{"formula": "amorphous InGaZnO4 (cooled at 3 K/ps)", "case": "H atom (neighbours Ga at 1.68 Å (which has 4 O), Ga at 1.93 Å (3 O); nearest O at 2.58 and 2.60 Å) at an O vacancy holding one H (charge 0; as H on metal; the missing O was bonded to 3 Ga; nearest metals Ga at 1.7 Å, Ga at 1.9 Å, Ga at 2.2 Å, Ga at 3.0 Å and Zn at 3.4 Å)", "xc": "HSE06 on r2SCAN geometries", "remark": "a learned potential made the glass; this form is never the stable one in HSE06", "net s spin on the atom (in its PAW sphere) [electrons]": 0.040}